DFT results

Compound; Symmetry; Case; Method; Remark; Result
BH₂Cl(a) → BH₂(a) + Cl(a) on the Co(0001) facet; -; -; harmonic transition-state theory on RPBE//rev-vdW-DF2; -; "log10(kf/s⁻¹) at 200 °C 10.1; log10(kf/s⁻¹) at 300 °C 10.6; log10(kf/s⁻¹) at 400 °C 11.0; log10(k_rev/s⁻¹) at 300 °C, per site at unit coverages 8.0; common logarithm of the reaction probability per molecule striking the surface from the gas at 300 °C 0.0"
AlClF(a) → AlF(a) + Cl(a) on the Al-terminated (100) face of RuAl; -; -; optB88-vdW//rev-vdW-DF2; the same calculation in rev-vdW-DF2 missed its lab check; forward activation barrier from the adsorbed reactant 0.34 eV
GaN; -; As replacing N neighboring B replacing Ga, charge 0, atom: As with 1 B at 2.02 Å and 3 Ga at 2.28 Å, part of the defect; r²SCAN ΔSCF; such values missed their lab check; "As 3d XPS chemical shift vs. As on the Ga site (q = +2) -5.06 eV; As 3d initial-state CLS vs. As_Ga (q = +2) -5.13 eV; final-state relaxation contribution to the As 3d BE shift (reference: As on the Ga sublattice at charge +2) 0.07 eV"
GaAs; -; B interstitial, charge +1, no free-carrier scattering, 1e20 defects/cm³; PBEsol (partly with r²SCAN force constants) + T-matrix and Boltzmann transport; "the same calculation in r2SCAN missed its lab check on dopants that give free carriers; the defect's scattering is probably a little low; from a small supercell, whose images affect the defect strongly"; "defect contribution to the mean phonon scattering rate at 0.5 THz 0.042 ns⁻¹; defect contribution to the mean phonon scattering rate at 1 THz 1.7 ns⁻¹; defect contribution to the mean phonon scattering rate at 1.5 THz 93 ns⁻¹; defect contribution to the mean phonon scattering rate at 2 THz 71 ns⁻¹; defect contribution to the mean phonon scattering rate at 3 THz 64 ns⁻¹; defect contribution to the mean phonon scattering rate at 4 THz 40 ns⁻¹"
amorphous 1:4:1 indium-gallium-zinc oxide; -; "Ga atom (neighbours O at 1.78, 1.85 and 1.85 Å; nearest metal In at 3.01 Å; 1.67 Å from the defect) at an O vacancy (charge +1; the missing O was bonded to 1 In, 1 Ga and 1 Zn; nearest metals Ga at 1.7 Å, In at 2.0 Å, Zn at 2.5 Å, Ga at 3.2 Å and Ga at 3.5 Å)"; LAK on r²SCAN geometries; "a learned potential made the glass; this form is never the stable one in HSE06"; "Ns↑ − Ns↓ in the atom's PAW sphere 0.040 electrons; p spin population ρp inside the atom's PAW sphere 0.067 electrons; d-projected spin population within the atomic PAW sphere 0.016 electrons"
amorphous In-Ga-Zn oxide (In:Ga:Zn = 2:2:1); -; "O atom (bonded to 2 In, 1 Ga and 1 Zn; 3.61 Å from the defect) at interstitial H (charge -1; as a hydroxyl; nearest metals Zn at 2.3 Å, Zn at 2.4 Å, Ga at 2.7 Å, Zn at 2.7 Å and Ga at 2.7 Å)"; r2SCAN meta-GGA; "not checked against measurements; a learned potential made the glass; the structure isn't a minimum in HSE06; metals trap two of the electrons, and in HSE06 such forms are almost never as stable as charge +1; without the cell's charged background, about 0.2 eV higher per unit of positive charge; with the core hole its sign may differ"; "O 1s binding energy shift without final-state effects, relative to the O average in the defect-free film 0.17 eV; initial-state chemical shift of the O 1s XPS binding energy from the same atom's defect-free value 0.28 eV"
amorphous Si₂N₂O slab bearing 1.7 NH₂, 3.4 OH and 3.4 NH per square nanometer of surface; -; band of the N-H stretch of NH bonded to two Si (2 modes per cell), 1.2 nm² cell; DFT (PBEsol); one small patch, and a learned potential made the glass; mean internuclear distance r of the bonds taking part in the stretch 1.025 Å
gas-phase reaction YCl3(CO) → YCl3 + CO; -; -; a collision-limit estimate on CCSD(T)//PBE0-D3(BJ); not checked against measurements; "log10 of an upper bound on the high-pressure rate constant in s⁻¹ at 200 °C 10.2; log10 of an upper bound on the high-pressure rate constant in s⁻¹ at 300 °C 11.3; log10 of an upper bound on the high-pressure rate constant in s⁻¹ at 400 °C 12.1"
Hf₀.₅Zr₀.₅O₂ in the monoclinic P21/c phase with cation-site fractions of 12.5% Gd and 6.25% Ce and a compensating O-site vacancy fraction of 3.12%; -; stress-free, one quasi-random Hf13Zr13Gd4Ce2O62 cell; HSE06 on r²SCAN+rVV10 geometries; "not checked against measurements; the polar phase is strongly distorted; a more distorted form of the stress-free polar phase is lower"; E − E_Pca2_1 -16.1 meV per formula unit
C₂H₂ adsorbed on the hydroxylated monoclinic HfO₂ (1̄11) surface (2.3 terminal OH/nm² and 2.3 bridging OH/nm²); -; coverage 0.76 per nm², intact; r²SCAN+rVV10; a bond of the surface opens; VL shift upon adsorption 0.03 eV
Mo(CH₃C(CH₂)(CH₃)N) adspecies on the Si-terminated (110) surface of Mo₃Si; -; -; rev-vdW-DF2; -; "total net Bader charge summed over the adsorbate atoms -1.33 e; work function shift on adsorption at 1 adsorbate per 1.35 nm² -0.71 eV; highest harmonic vibrational frequency of the adsorbate 3009 cm⁻¹"
MgAl₂O₄ spinel; -; In replacing Mg; r²SCAN with HSE06 band edges; this method missed its lab check; "highest stable defect charge state 1 e; lowest stable charge state -1 e"
Rh3Si4; Pnma; -; r²SCAN+rVV10//rev-vdW-DF2; not checked against measurements; "harmonic formation free energy at 200 °C -0.739 eV per atom; harmonic formation free energy at 300 °C -0.739 eV per atom; harmonic formation free energy at 400 °C -0.739 eV per atom"
gas-phase reaction AlH2(NHtBu) → AlH2 + NHtBu; -; -; ωB97M(2)//PBE0-D3(BJ); not checked against measurements; bond dissociation enthalpy (BDE) at 298 K 434.2 kJ mol⁻¹
amorphous Y2O3 on amorphous SiO2; -; "O atom (bonded to 2 Si at 1.61 to 1.63 Å with an angle of 121°; 5.8 Å into the amorphous SiO2 from the interface) in a stack"; PBEsol ΔSCF on HSE06 geometries; "atoms' shifts narrowly missed their lab check; one small model of the interface; includes this model's interface dipole"; "O 1s CLS vs. mean BE inside a-Y₂O₃ 3.07 eV; O 1s XPS shift (initial-state part, referenced to the average peak position inside the amorphous Y₂O₃ film) 1.23 eV; final-state contribution to the O 1s core-level shift relative to the mean line inside the amorphous Y₂O₃ 1.84 eV"
hcp Ru; P63/mmc; Nb migration by the vacancy mechanism, path: the lowest for long-range travel, on Ru's site, paired with a vacancy of Ru; RPBE; "a rival form or path lies close; the same calculation in PBEsol missed its lab check"; "migration volume ΔVm = ∂Em/∂P 3.1 Å3; dE_m/dε for in-plane biaxial strain, (001) plane (ε > 0 in tension) -70 meV/%; smallest signed change in migration barrier per unit tensile strain over all orientations, uniaxial stress along [100] -62 meV/%; largest (most positive) strain coefficient of the migration energy among orientations, under uniaxial tension along [100] 27 meV/%"
gas-phase dissociative ionization e⁻ + SiH3(OSiMe3) → SiH3⁺ + OSiMe3 + 2 e⁻; -; -; B2GP-PLYP-D3(BJ)//ωB97X-D3(BJ); not checked against measurements; minimum energy thermochemically required for the reaction at 0 K 13.56 eV
amorphous InGaZnO4; -; "O atom (bonded to 1 In and 2 Ga; 1.86 Å from the defect) at interstitial H (charge +1; as a hydroxyl; nearest metals Ga at 2.4 Å, Ga at 2.6 Å, In at 2.7 Å, In at 2.8 Å and In at 2.8 Å)"; LAK on r²SCAN geometries; "such values missed their lab check; a learned potential made the glass"; ¹⁷O quadrupole coupling C_Q (eQV_zz/h) 4.58 MHz
polar orthorhombic (Pca21) ZrO2 with Al on 6.25% of the cation sites and compensating vacancies on 1.56% of the O sites; -; clamped to the polar phase's (001) plane at +1% biaxial strain, in its own lowest orientation, one quasi-random Zr30Al2O63 cell; DFT-LDA; not checked against measurements; energy difference from the polar Pca2_1 film, E − E_film(Pca2_1) -3.9 meV per formula unit
zinc-blende GeSi; -; Er replacing Si, ordered model, charge -1, Er relaxed off the site, no free-carrier scattering, 1e20 defects/cm³; r²SCAN + T-matrix and Boltzmann transport; "this method missed its lab check on dopants that give free carriers; the real, disordered material conducts heat much less well; rough, as an atom is too loosely held to be harmonic"; "lattice thermal conductivity at 300 K with defect scattering from the mass difference only 45.3 W/(m·K); κ_lat at 300 K with the defect modeled as a pure force-constant perturbation 26.1 W/(m·K)"
amorphous Si3N4 with 4.3 NH2 and 4.3 NH per nm²; -; etch step (*N)3SiF + H2O(g) → (*N)2SiF(OH) + *NH (H2O breaking the Si-N back bond), at a site where one Si atom starts bonded to F at 1.59, N at 1.73, N at 1.76, N at 1.78 Å, 1.16 nm² cell; r²SCAN+rVV10; "not checked against measurements; one patch of a glass that a learned potential made; one site of one small amorphous model; the surface is metastable, as it has a lower form"; adsorption energy before reaction (negative if bound) -0.64 eV
breaking of the silicon–silicon bond in Si(SiH₃)(SnH₃)(OH)-SiH₃ (a molecular model of SiGeSn) by the OH⁻ ion in water; -; 3 further explicit waters, etchant at 1 mol/L, associative path; PBE0-D3(BJ)/SMD//B3LYP-D4; "this method missed its lab check; the change with temperature is unreliable"; per-bond log10 TST rate (rate in s⁻¹) for 1 M etchant at T = 80 °C 4.2
gaseous Rh(OH); -; name: hydroxorhodium; r²SCAN-D4//ωB97X-D3(BJ); "not checked against measurements; a ground state's spin is unsure"; "ionization energy (adiabatic) 8.22 eV; adiabatic electron affinity (AEA) 1.13 eV"
a 3-atom Sn cluster on bare AlN(10-10); -; lowest form found, unreacted with the surface; rev-vdW-DF2; the same calculation in r2SCAN+rVV10 missed its lab check; "binding energy per atom relative to isolated adatoms (positive = bound) 0.45 eV; ΔE for detaching one adatom to infinite separation on the surface 0.89 eV"